Formula; Space group; Method; Refractive index at 589 nm (across c); Refractive index at 589 nm (along c)
Mg₆CrN₅; P6₃/mcm, no. 193; r2SCAN shifted to the HSE06 gap; 2.43; 2.47